Within DFT (r2SCAN), Sr2Pd3CuSi2 in P3m1 is found to have a Sr-4d N(EF) per eV per Sr atom of 0.36, a Pd-4d N(EF) per eV per Pd atom of 0.26, a Cu-3d N(EF) per eV per Cu atom of 0.14 and a Si-3p N(EF) per eV per Si atom of 0.69.
Within r2SCAN+rVV10, K3YAc2S6 in C2/m is found to have an energy separation between the two highest valence bands of 0.00 eV.
Y3Ga4Al7 in C2/m, monoclinic was studied in DFT (r2SCAN), where its volume-specific absorption cross-section σ_abs/V of a small sphere in H₂O (400–700 nm) equals 10 μm²/μm³ and its volume-specific absorption cross-section σ_abs/V of a small sphere in H₂O (700–1350 nm) equals 3.4 μm²/μm³.
ScRhIr2B2 in Cmmm, orthorhombic was studied in DFT (r2SCAN) (remark: metallic, and in good metals electrons carry most of the heat), where its B/G ratio equals 1.98, its longitudinal speed of sound equals 6.01 km/s, its sound velocity vT (shear mode) equals 3.30 km/s, its Debye-averaged speed of sound equals 3.68 km/s, its Debye temperature equals 469 K and its theoretical minimum κL equals 1.3 W/mK.
SmMoO4Br in P-1 was studied in r2SCAN shifted to the HSE06 gap (remark: 4f levels left out), where its direct absorption edge (α = 1 μm⁻¹) equals 3.96 eV, its computed absorption edge offset above Eg equals 1.07 eV, its direct absorption edge (α = 10 μm⁻¹) equals 4.53 eV, its α at 589 nm (direct transitions only) equals 0.00 per μm and its ideal solar cell efficiency for a 0.5 μm thick absorber with direct absorption only equals 0.6 %.
Within r2SCAN+U+rVV10, LiTlMn2Br6 in C2/c, monoclinic is found to have a ⟨μ_spin(Mn)⟩ including induced moments of 5 Bohr magnetons.
Within DFT (r2SCAN), Ti5MnIr6 in P2/m, monoclinic is found to have a Ti-3d N(EF) per eV per Ti atom of 0.92, a Mn-3d N(EF) per eV per Mn atom of 0.41 and an Ir-5d N(EF) per eV per Ir atom of 0.29.
CaMg2Se3 in Immm, orthorhombic was studied in DFT (r2SCAN), where its ⟨q_Bader⟩(Ca) equals 1.48 e, its ⟨q_Bader⟩(Mg) equals 1.69 e and its ⟨q_Bader⟩(Se) equals -1.62 e.
Ti2Co in Cmcm, orthorhombic was studied in DFT (r2SCAN), where its volume-specific absorption cross-section σ_abs/V of a small sphere in H₂O (400–700 nm) equals 11 μm²/μm³ and its volume-specific absorption cross-section σ_abs/V of a small sphere in H₂O (700–1350 nm) equals 3.7 μm²/μm³.
Ag2SiF6 in C2/m, monoclinic was studied in DFT (r2SCAN), where its band gap pressure coefficient equals -54.2 meV/GPa, its computed band gap volume deformation potential equals 1.31 eV, its computed hydrostatic deformation potential of the lowest direct gap (dE/d ln V) equals 1.34 eV and its bulk modulus of elasticity equals 24.2 GPa.
Within DFT (r2SCAN), Ba6Ca7 in R-3m is found to have a stiffness matrix element C11 of 26.3 GPa, a stiffness matrix element C12 of 8.0 GPa, a stiffness matrix element C13 of 4.6 GPa, a stiffness matrix element C33 of 26.5 GPa, a stiffness matrix element C44 of 5.5 GPa and a stiffness matrix element C14 of 0.3 GPa.
LaMg4Cu2 in P42/mnm, tetragonal was studied in DFT (r2SCAN), where its average volume per atom equals 21 Å³/atom.
Ba3CeTh2N6 in C2/m, monoclinic was studied in DFT (r2SCAN), where its electron effective mass along a direction 2° from the reciprocal axis c* equals 0.50 m_e and its me* perpendicular to that axis equals 0.43 m_e.
Sr10RhRu4O20 in I4/m was studied in DFT (r2SCAN), where its electronic density of states at the Fermi level N(EF) equals 0.067 per eV per atom.
Within DFT (r2SCAN), VBe12 in I4/mmm, tetragonal is found to have a magnetic moment per atom of 0.0 Bohr magnetons per atom.
Within DFT (r2SCAN), Mg2Au3 in I4/mmm, tetragonal is found to have a real part of the dielectric constant at a wavelength of 633 nm of -21 and an imaginary part of the dielectric function at 633 nm of 13.
C5H10Br2O2 in P21/c, monoclinic was studied in hybrid DFT (HSE06), where its computed min. direct gap equals 6.27 eV and its computed band gap including spin-orbit coupling equals 6.18 eV.
Within r2SCAN+rVV10, BiAlSe in P21/m, monoclinic is found to have a B/G ratio of 1.63, a longitudinal speed of sound of 2.49 km/s, a sound velocity vT (shear mode) of 1.45 km/s, a Debye-averaged speed of sound of 1.61 km/s, a Debye temperature of 154 K and a theoretical minimum κL of 0.31 W/mK.
C14H28Al4B2Br14N4 in P-1 was studied in r2SCAN+rVV10 shifted to the HSE06 gap, where its n∞ equals 1.74, its clamped-ion dielectric permittivity ε(∞) equals 3.02, its index of refraction at 589 nm equals 1.78, its birefringence Δn at long wavelengths equals 0.145, its birefringence at a wavelength of 589 nm equals 0.195 and its Abbe number Vd equals 20.
Ca2TaN3 in Cmc21, orthorhombic was studied in DFT (r2SCAN), where its CBM effective mass equals 1.40 m_e.
Sr2GaSn3 in Cm, monoclinic was studied in DFT (r2SCAN), where its D(EF) with spin-orbit interaction equals 0.36 per eV per atom.
Within DFT (r2SCAN), CoRhPt2 in P4mm, tetragonal is found to have a ⟨q_Bader⟩(Co) of 0.52 e, a ⟨q_Bader⟩(Rh) of -0.07 e and a ⟨q_Bader⟩(Pt) of -0.22 e.
NaGaSeS in Cc, monoclinic was studied in r2SCAN+rVV10, where its magnitude of the S quadrupole coupling constant equals 15.7 MHz and its highest nuclear quadrupole resonance frequency of sulfur equals 9.06 MHz.
Within DFT (r2SCAN), Sc2In4O9 in P-3c1, trigonal is found to have a mh (∥ ab) of 2.0 m_e and a hole effective mass along [001] of 2.3 m_e.
InGeTe2 in R-3m, rhombohedral was studied in r2SCAN+rVV10, where its B0 equals 53 GPa.
Sr4Au2In5 in P2/m, monoclinic was studied in DFT (r2SCAN), where its ⟨q_Bader⟩(Sr) equals 1.34 e, its ⟨q_Bader⟩(Au) equals -1.14 e and its ⟨q_Bader⟩(In) equals -0.61 e.
Within DFT (r2SCAN), ZnGa2Al4 in P21/m, monoclinic is found to have a worst-axis ρ0λ of 8.34 ×10⁻¹⁶ Ω m².
Within DFT (r2SCAN), MgIn2 in Cmcm, orthorhombic is found to have a mean atoms-in-molecules (AIM) basin volume for Mg of 8.8 Å3 and a mean atoms-in-molecules (AIM) basin volume for In of 32.2 Å3.
Within DFT (r2SCAN), Mg2PdH4 in C2/c is found to have a bandgap (r2SCAN, SOC not included) of 2.04 eV.
Ba2Sb3 in P21/c was studied in r2SCAN+rVV10, where its energy separation between the two highest valence bands equals 0.00 eV.
CoNbTe2 in P3m1, trigonal was studied in hybrid DFT (HSE06), where its computed band gap equals 0.8 eV.
Mg6PdSn2 in P-62m was studied in DFT (r2SCAN), where its ⟨q_Bader⟩(Mg) equals 1.47 e, its ⟨q_Bader⟩(Pd) equals -3.92 e and its ⟨q_Bader⟩(Sn) equals -2.45 e.